compound  symmetry  system  functional  remark  energy of the lowest plasmon for the best-conducting or the mean polarisation [eV]
TbAu3In2  #194  wavelength: 633, thickness: 10  PBEsol, for the best-conducting or the mean polarisation  above a zero of ε1 at 0.74 eV that is too damped to count  11.87
L12 Fe3Ga  Pm-3m  -  r2SCAN, for the best-conducting or the mean polarisation  above a zero of ε1 at 0.45 eV that is too damped to count  18.13